First-principles data

Task: estimate the r2SCAN result for Ti3WB4 (Pm).
Answer: ρλ figure of merit along the worst transport axis 25.2 ×10⁻¹⁶ Ω m²

Q: What does r²SCAN+U give for Hg2NiTeO6 (R-3)?
A: The conduction-band effective mass parallel to the ab plane is 0.19 mₑ and the electron effective mass along the c axis is 0.23 mₑ.

Q: What does r²SCAN+rVV10 give for P2O3 (P21/c)?
A: The electron effective mass m* (in-plane) is 2.2 mₑ, the density-of-states mass of conduction electrons is 3.8 mₑ, the N_c at 300 K is 1.9e+20 cm^-3, the energy distance from the lowest conduction band to the next is 0.00 eV, the hole effective mass m_p* is 1.6 mₑ and the in-plane effective mass of holes is 1.8 mₑ.

Q: What does r2SCAN give for CsUNpO6 (Imma)?
A: The density-of-states mass of conduction electrons is 17 mₑ, the N_c at 300 K is 1.8e+21 cm^-3, the energy of the next same-spin conduction band above the lowest conduction band is 0.00 eV, the hole effective mass m_p* is 16 mₑ, the hole DOS mass m_dh is 12 mₑ and the effective density of states at the valence band edge at 300 K is 1e+21 cm^-3.

Task: estimate the r2SCAN result for La2CuGa3 (P-6m2).
Answer: ε_2^inter(3 eV) 9.8 and ε_2^inter(5 eV) 9.0

Q: What does r2SCAN give for Sr2Au3Al (Fmmm)?
A: The N(E_F) is 0.56 per eV per atom.

Q: What does r²SCAN+U give for ThPaV2O8 (I-4)?
A: The electron band mass is 6.30 mₑ.

Task: estimate the r2SCAN result for LaPdCuP2 (I-4m2).
Answer: bare conduction-electron plasma energy E_p 3.34 eV, lowest-energy plasmon 15.69 eV, solar absorptance of an opaque sample 52 %, fraction of daylight transmitted by a 10-nm-thick film 27 %, hyperbolic bandwidth 0.00 eV and ⟨ε_2^inter⟩ (800–2500 nm) 20

Q: What does r2SCAN give for CuTi6N4 (Cmcm)?
A: The ε_2^inter(0.5 eV) is 83, the ε_2^inter(0.75 eV) is 49, the ε_2^inter(1 eV) is 35, the ε_2^inter(1.25 eV) is 27, the ε_2^inter(1.5 eV) is 26 and the ε_2^inter(2 eV) is 17.

Task: estimate the r²SCAN shifted to the HSE06 gap result for Li4GeSiO6 (C2).
Answer: refractive index at 589 nm normal to the ab plane 1.72, refractive index n_b at 589 nm 1.76 and refractive index n along [100] at λ = 589 nm 1.76

Q: What does r²SCAN+U give for MgTi11O20 (Cm)?
A: The K_0 is 175 GPa.

Task: estimate the HSE06 result for La2YB10O19 (C2).
Answer: calculated band-gap energy 0.36 eV

Q: What does r2SCAN give for Sc4Pd2Ga (R-3m)?
A: The ε_2^inter(0.5 eV) is 74, the ε_2^inter(0.75 eV) is 46, the ε_2^inter(1 eV) is 28, the ε_2^inter(1.25 eV) is 26, the ε_2^inter(1.5 eV) is 18 and the ε_2^inter(2 eV) is 12.

Q: What does r²SCAN+rVV10 give for AuSiTe (C2/m)?
A: The average volume per atom is 24.1 Å³ per atom.

Task: estimate the r²SCAN+rVV10 result for La4InTe2Se (P2/m).
Answer: Fermi-level DOS projected onto La 5d orbitals (per eV per La atom) 0.72, Fermi-level DOS projected onto La 4f orbitals (per eV per La atom) 0.13, Fermi-level DOS projected onto In 5s orbitals (per eV per In atom) 0.003, Fermi-level DOS projected onto In 5p orbitals (per eV per In atom) 0.58, Fermi-level DOS projected onto Te 5s orbitals (per eV per Te atom) 0.004 and Fermi-level DOS projected onto Te 5p orbitals (per eV per Te atom) 0.083

Task: estimate the r²SCAN + spin-orbit coupling result for CsMnCl3 (R-3m).
Answer: magnetocrystalline anisotropy coefficient -0.10 MJ/m³ and MCA energy -0.087 meV per magnetic atom